DFT results

Formula	Space group	System	Theory	Result
In7As2Sb5	P1	Se substituting for As (site 2 of 2), 1 in 4	r2SCAN meta-GGA	cell parameter a 4.588 Å; lattice constant b 10.18 Å; unit-cell parameter c 11.18 Å; doped-site bond distance d_avg, averaged over the 4 nearest neighbours 2.792 Å; lattice volume change on a per-atom basis 1.208 %
(0 1 0) orthorhombic Cs2PdS2 surface	Immm, No. 71	film 7.4 angstroms in thickness	SevenNet-0 (machine-learned potential)	specific surface energy 0.29 J/m^2
MnFe2Sn	R-3m	neutral Sn-on-Fe antisite, 32-atom cell	r2SCAN meta-GGA	density of states within about 0.4 eV of the Fermi energy 0.807 states/eV per atom; spin polarisation near the Fermi level -32.38 %; net spin magnetisation per cell 26.89 μB; largest atomic spin magnetic moment 3.422 μB
orthorhombic Ti3NSe	Cmcm, No. 63	substitutional Br on the Se site, 1/6 substitution	PET-OMat-S (machine-learned potential)	substitutional energy 1.99 eV